Computed values

At the RPBE level, the asymmetric Σ51 (1 -4 0)/(-10 -2 7) grain boundary (48.9°) in bcc Mo with an interstitial C atom (site ranked 117 of 123 from the most stable by a learned potential, 0.81 solute atoms per nm²) (remark: not checked against measurements) shows a segregation energy vs. lowest-energy bulk site in Mo (E_seg < 0: bound) of -0.07 eV.